Computed values

Y₂ScInN₄ [R3̄m, no. 166] | GGA-PBEsol | direction-averaged hole mass m_h (harmonic mean) 0.538 mₑ
Al3GaSb2As2 [Cmm2] | r²SCAN | enthalpy of formation -0.39 eV atom⁻¹
gray tin (elemental tin), (110) slab, 11.8-Å-thick slab passivated with hydrogen | GGA-PBE | ionization potential 4.44 eV
NiCu₂Al [P3m1, no. 156] | GGA-PBE | enthalpy of formation -0.12 eV atom⁻¹
zinc-blende beryllium selenide [F4̄3m, no. 216], neutral lithium interstitial, cell size N_atoms = 32 | r²SCAN | max. displacement of host atoms 0.133 Å
In₂Al₂N₃As [Cm, no. 8], (010) slab, thickness t = 8.8 Å | LDA | ionization potential 5.19 eV
LiCuAgTeS₃I [P1, no. 1] | PBE+D3 | electron effective mass m* 0.40 mₑ
half-Heusler ScNiSb, (110) slab, thickness t = 14.9 Å | SevenNet-l3i5 (machine-learned potential) | surface energy σ 1.23 J/m^2